Computed values

Mn2ZnAl (P4/mmm)
functional: r2SCAN
elastic stiffness constant C13: 72.73 GPa
elastic stiffness constant C33: 120.6 GPa
elastic stiffness constant C44: 103.8 GPa
maximum local spin moment: 3.260 Bohr magnetons
VRH Poisson's ratio: 0.220
isotropic aggregate V_P: 5.472 km s⁻¹

LaFI₂ (#194)
functional: BLYP+D3(BJ)
elastic stiffness constant C13: 16.01 GPa
elastic stiffness constant C33: 46.73 GPa
elastic stiffness constant C44: 16.00 GPa
VRH Poisson's ratio: 0.272

HgBiAs (#156)
functional: PBEsol
elastic stiffness constant C13: 28.75 GPa
elastic stiffness constant C33: 44.32 GPa
elastic stiffness constant C44: 17.39 GPa
VRH Poisson's ratio: 0.311
isotropic aggregate V_P: 2.410 km s⁻¹
polycrystalline shear wave velocity: 1.263 km s⁻¹

Ir4CoAl5 (P4/mmm)
functional: r2SCAN
elastic stiffness constant C13: 162.7 GPa
elastic stiffness constant C33: 349.4 GPa
elastic stiffness constant C44: 145.5 GPa
maximum local spin moment: 0.794 Bohr magnetons
VRH Poisson's ratio: 0.261
isotropic aggregate V_P: 5.797 km s⁻¹